compound & space group & case & method & remark & result & lab value \\
\hline
AlPdZr & P6$_{3}$/mmc & - & PET-OMat-S (machine-learned potential) & - & lowest optical phonon at the zone centre (negative if imaginary) 77.90 cm⁻¹ & - \\
InGaS2 & P21/m & +2.4% biaxial strain in the (010) plane & MACE-MPA-0 (machine-learned potential) & - & energy relative to the unstrained cell 2.633 meV/atom; mean in-plane stress, positive in tension 0.564 GPa & - \\
ZnTa2O6 & P42/mnm & +3% uniaxial strain along [001] & r²SCAN+D3(BJ) & - & calculated smallest direct gap 3.280 eV & unstrained ZnTa2O6 (Pbcn): band gap 4.36 eV \\
BrClNb & P3m1 & - & r²SCAN+rVV10 & doubtful: the cells may be in different spin or electronic states, so their differences needn't come from the stated change & calculated band gap 0.00 eV & - \\
CNTa$_{4}$ & I$\bar{4}$m2 & - & r²SCAN & doubtful & phonon-limited resistivity at 300 K 109.9 μΩ cm & - \\
B$_{3}$GaP$_{4}$ & P3m1 & - & GGA-PBEsol & - & lowest optical phonon at the zone centre (negative if imaginary) 90.68 cm⁻¹ & - \\
Al$_{2}$As$_{3}$In$_{2}$P & P$\bar{4}$m2 & +2% biaxial strain in the (110) plane & GGA-PBEsol & without LO-TO splitting & highest zone-center phonon 362 cm⁻¹ & - \\
AlW & P4/nmm & - & GGA-PBEsol & without LO-TO splitting & highest zone-center phonon 368 cm⁻¹ & - \\